Simulation summary

antiperovskite AlCo3C(111) surface (top layer half a plane of C, then Co3Al) was studied in DFT-r2SCAN, where its mean of the two principal surface stresses (tension positive) equals 2.2 N/m.
parkerite-type Bi2Rh3Se2(001) surface (top layer 2 Se, then RhBi) was studied in DFT-r2SCAN, where its mean of the two principal surface stresses (tension positive) equals 0.8 N/m.